Computed values

1. As1 Bi4 Ga1 In4 in No. 44: PET-OMat-S (machine-learned potential) B0 33 GPa
2. HfRuBr6 in P-31m: PET-MAD-S 1.6+D3(BJ) (machine-learned potential) B0 15 GPa
3. rocksalt scandium monoarsenide: DFT (r2SCAN) B0 91 GPa
4. CdIn2GeAs4 in I-42m: SG4 B0 59 GPa
5. CsKRb2Te2 in P-3m1: DFT (r2SCAN) B0 14 GPa
6. Ti2WPt in Fm-3m: DFT (PBEsol) B0 218 GPa
7. Ag2 Li1 Mg4 in No. 166: DFT (PBEsol) B0 48 GPa
8. chalcopyrite zinc silicon nitride: SevenNet-l3i5 (machine-learned potential) B0 210 GPa
9. Ca2 In4 O7 S1 in No. 160: DFT (PBEsol) B0 106 GPa
10. As2 Ca1 Rh1 Ru1 in No. 119: PET-MAD-S 1.6 (machine-learned potential) B0 70 GPa
11. ordered Rb0.5K0.5AgTe in No. 164: DFT (PBEsol) B0 27 GPa
12. SrCa2TeO6 in R-3: optPBE-vdW B0 99 GPa
13. C2 Cr1 Mo1 Nb1 V1 in No. 99: hybrid DFT (HSE06) B0 289 GPa
14. CrMoAu10 in C2/m: PET-OMat-S (machine-learned potential) B0 97 GPa
15. BeSnPAs in I212121: DFT (PBEsol) B0 72 GPa
16. Co1 Cu1 Ge4 Mn2 Y2 in No. 21: MACE-MPA-0 (machine-learned potential) B0 97 GPa
17. ordered Sr0.5Ca1.5GeO4 in No. 6: DFT (PBEsol) B0 132 GPa
18. ordered Rb0.5Na0.5MgP in No. 99: PET-OMat-S (machine-learned potential) B0 19 GPa
19. Ir2RhAl3 in Cmmm: DFT (PBEsol) B0 235 GPa
20. Bi1 La1 Li2 Se4 in No. 10: PET-MAD-S 1.6+D3(BJ) (machine-learned potential) B0 42 GPa
21. Cu1 Ga1 Hg2 Te4 in No. 8: MACE-MPA-0 (machine-learned potential) B0 37 GPa
22. Fe1 Nb2 in No. 140: MACE-MPA-0 (machine-learned potential) B0 188 GPa
23. C1 N5 Zr6 in No. 164: DFT (PBEsol) B0 263 GPa
24. ordered Mg0.25Zn0.75Se0.5Te0.5 in No. 6: DFT (PBEsol) B0 52 GPa
25. Ca1 Ir1 La2 in No. 160: DFT (PBEsol) B0 26 GPa
26. BeZn2CdS4 in P-42m: DFT (PBEsol) B0 78 GPa
27. ScTaB4 in Immm: DFT (PBEsol) B0 265 GPa
28. As2 S3 Se3 Sn3 in No. 1: PET-OMat-S (machine-learned potential) B0 31 GPa
29. Ag2Te2S in C2/m: DFT (PBEsol) B0 56 GPa
30. ordered Sc0.25In0.25Al0.5N in No. 8: DFT (PBEsol) B0 213 GPa
31. Co5 Mn1 P1 in No. 123: PET-OMat-S (machine-learned potential) B0 209 GPa
32. In7 P4 Sb3 in No. 160: PET-OMAD-S (machine-learned potential) B0 52 GPa